Compound & Symmetry & Case & Functional & Remark & Result \\
\hline
MgY2Ni2 & Immm & at 1.5 GPa & LDA & - & density of states within about 0.2 eV of the Fermi level 0.741 states/eV per atom \\
Be6S5O & P31m & - & GGA-PBEsol & - & lowest optical phonon at the zone centre (negative if imaginary) 170.8 cm⁻¹; mean electronic relative permittivity 5.346; long-wavelength refractive index (mean over directions) 2.312; birefringence (extraordinary less ordinary index) 0.025 \\
Cu8PtNi & P2/m & - & SevenNet-l3i5 (machine-learned potential) & - & formation energy -0.04 eV/atom \\
CuIn3Sb2Te2 & P-4m2 & - & HISS & - & mean electron effective mass 0.06 m_e \\
In2AlGa2As5 & R3m & - & HISS & - & mean electron effective mass 0.07 m_e \\
ZnVSc2 & P4/mmm & using the Sc2NbZn cell parameters & optB86b-vdW & - & density of states within about 0.2 eV of the Fermi level 1.259 states/eV per atom \\
L12 Pd3V & - & - & HSE06 & - & density of states within about 0.4 eV of the Fermi level 0.785 states/eV per atom; spin polarisation near the Fermi level 31.57 %; largest spin moment on one atom 2.229 μB \\
TiHf2Al & P4/mmm & - & TASK & - & density of states within about 0.2 eV of the Fermi level 0.964 states/eV per atom; mean Fermi velocity 3.447 10⁵ m/s \\
WV2Si6 & C222 & - & GGA-PBEsol & - & formation energy -0.54 eV/atom \\
Rh3MgB & P63/mmc & - & optB86b-vdW & - & density of states within about 0.2 eV of the Fermi level 0.822 states/eV per atom \\
BiLaO2S & I4mm & - & r²SCAN & without LO-TO splitting & highest zone-center phonon frequency 454 cm-1 \\
BeAg2TiS4 & I-42m & - & r²SCAN & - & lowest optical phonon at the zone centre (negative if imaginary) 48.71 cm⁻¹; mean electronic relative permittivity 7.540; long-wavelength refractive index (mean over directions) 2.746 \\
Bi5Sn2Ga2Zn2Sb & C2 & - & GGA-PBEsol & - & volume 32.8 Å³/atom \\
Ga2Zn2O5 & R3m & - & GGA-PBEsol & doubtful & static dielectric constant 13.0 \\
B2PSb & R3m & P = 8 GPa & LDA & - & calculated smallest direct gap 1.782 eV \\
InPtRhMn & F-43m & - & r²SCAN & - & volume 15.8 Å³/atom \\
Ti3NbC4 & Pmmm & - & LDA & - & calculated band gap 0.00 eV \\
Ga4SrO7 & C2/c & +1.5% axial strain along [010] at fixed cross-section & SCAN0 & - & calculated band gap 5.26 eV \\
In2GaSb3 & I-4m2 & - & PET-OMat-S (machine-learned potential) & - & shear modulus (Hill average) 19.42 GPa; Young's modulus (Hill average) 49.61 GPa; elastic constant C11 66.57 GPa; elastic constant C12 15.52 GPa; elastic constant C13 29.02 GPa; elastic constant C33 54.08 GPa \\
Sc3RuAg2 & P4/mmm & - & PET-OMat-S (machine-learned potential) & - & volume 19.0 Å³/atom \\
Ga3In2BAs6 & Pmm2 & - & GGA-PBEsol & - & volume 22.7 Å³/atom \\
MgPbSeTe & R3m & - & r²SCAN & doubtful & mean electron effective mass 0.24 m_e \\
RhAsSe & P213 & - & LDA & - & calculated smallest direct gap 1.279 eV \\
CdSr2O3 & Imm2 & +2.4% equibiaxial strain in (001) & OFR2 & - & energy relative to the unstrained cell 10.02 meV/atom; mean in-plane stress, positive in tension 4.282 GPa \\